First-principles data

## niningerite (MgS)
hybrid DFT (HSE06) results
computed width of the largest electronic gap close to E_F: 3.798 eV
computed E_gap (HOMO-LUMO): 3.798 eV

## InBF4 (space group Pnma)
HSE06@PBE results
computed width of the largest electronic gap close to E_F: 5.277 eV
computed E_gap (HOMO-LUMO): 5.277 eV